formula  symmetry  system  method  shortest Ce–P separation, defect charge 0 [Å]  Ce displacement from the ideal lattice site, charge state 0 [Å]
cubic Ga3AlP4  P-43m  point defect Ce_{Al}, ordered phase of the alloy  HSE06 hybrid DFT  2.71  0.10